First-principles data

Calculations on an isolated sheet of SnS (at the lattice parameters of SnSe) with LDA yield an E_vac − E_VBM of 5.16 eV.

With PBEsol, we obtain for a sheet of BiTeCl (+1.6% uniaxial strain along a shortest lattice vector, other dimensions held) (remark: doubtful) an E_vac − E_VBM of 5.93 eV.

Calculations on an isolated sheet of GeBiSbTe₄ (biaxially strained in plane by +1%) with PBEsol (remark: doubtful) yield an E_vac − E_VBM of 5.21 eV.

With PBEsol, we obtain for a sheet of In3GaSe4 an E_vac − E_VBM of 5.95 eV.

Calculations on an isolated sheet of WMoS₄ (+3% in-plane uniaxial strain perpendicular to the shortest lattice vector) with PBEsol yield an E_vac − E_VBM of 5.85 eV.

Calculations on an isolated sheet of PbBi₂Te₄ with r2SCAN yield an E_vac − E_VBM of 5.64 eV.

With PBE, we obtain for a sheet of InSe an E_vac − E_VBM of 6.05 eV.

With r2SCAN, we obtain for an isolated sheet of ZrSe₂ an E_vac − E_VBM of 6.02 eV.

With PBE, we obtain for an isolated sheet of AlI₃ an E_vac − E_VBM of 6.22 eV.

Calculations on an isolated sheet of PbSnO₂ with HSE06 (remark: doubtful: the step to a band edge, which was taken from another method's bands, may not hold here) yield an E_vac − E_VBM of 6.35 eV.

Calculations on a sheet of WMoTe4 (-1.2% biaxial strain in its plane) with revTPSS yield an E_vac − E_VBM of 4.80 eV.

Calculations on an isolated sheet of BiCl₃ with PBEsol yield an E_vac − E_VBM of 7.70 eV.

With PBEsol, we obtain for an isolated sheet of HfSn₃Se₈ (biaxially strained in plane by +2%) an E_vac − E_VBM of 5.96 eV.

Calculations on a sheet of V2S3Se (+2% biaxial strain in its plane) with r2SCAN+rVV10 (remark: doubtful) yield an E_vac − E_VBM of 6.00 eV.

Calculations on a sheet of Ti2Cl3Br3 (+1% biaxial strain in its plane) with PBEsol (remark: doubtful) yield an E_vac − E_VBM of 5.07 eV.

With PBEsol, we obtain for an isolated sheet of Ga₂TeSe (biaxially strained in plane by +3%) (remark: doubtful) an E_vac − E_VBM of 5.70 eV.

With r2SCAN0, we obtain for a sheet of MnBr2 (+1% biaxial strain in its plane) an E_vac − E_VBM of 8.12 eV.

Calculations on an isolated sheet of InTe (at the lattice parameters of InSe) with PBE yield an E_vac − E_VBM of 4.98 eV.

Calculations on an isolated sheet of Sb₂STe₂ (biaxially strained in plane by +1.5%) with PBEsol (remark: doubtful) yield an E_vac − E_VBM of 5.02 eV.

Calculations on an isolated sheet of MoPtSe₂Te₂ with LDA (remark: doubtful: this method may have relaxed the cell to another structure than the given one) yield an E_vac − E_VBM of 5.19 eV.

Calculations on an isolated sheet of GeSc₂Se₄ (biaxially strained in plane by +0.75%) with vdW-DF-C09 (remark: doubtful) yield an E_vac − E_VBM of 5.06 eV.

With PBE, we obtain for an isolated sheet of BiSb₃Te₆ an E_vac − E_VBM of 5.05 eV.

With HSEsol, we obtain for an isolated sheet of WSSe (remark: doubtful) an E_vac − E_VBM of 6.24 eV.

With HSEsol, we obtain for an isolated sheet of SnGeBi₄Te₈ (remark: doubtful: the k-points may have missed a band edge, or a crossing of bands) an E_vac − E_VBM of 5.37 eV.

Calculations on an isolated sheet of Hf₃SnS₈ with r2SCAN yield an E_vac − E_VBM of 6.79 eV.

Calculations on an isolated sheet of In₅GaSe₆ (biaxially strained in plane by +2%) with PBE+rVV10L yield an E_vac − E_VBM of 5.83 eV.

With HSE06@PBE, we obtain for a sheet of W3Se5S (+1% biaxial strain in its plane) (remark: doubtful) an E_vac − E_VBM of 5.26 eV.

With PBE, we obtain for an isolated sheet of MnPS₃ (biaxially strained in plane by -0.75%) an E_vac − E_VBM of 5.22 eV.

With PBEsol, we obtain for an isolated sheet of Sb₂O₃ an E_vac − E_VBM of 5.68 eV.

With LDA, we obtain for an isolated sheet of MoS₂ an E_vac − E_VBM of 6.17 eV.

Calculations on a sheet of Hf4Se3S5 (+2.4% biaxial strain in its plane) with revTPSS yield an E_vac − E_VBM of 6.12 eV.

Calculations on an isolated sheet of ZrTiSn₂S₈ with PBEsol yield an E_vac − E_VBM of 6.58 eV.